First-principles data

According to r2SCAN, rhombohedral Ti12Zr6O (R-3m) has a volume per atom of 19 Å³ per atom.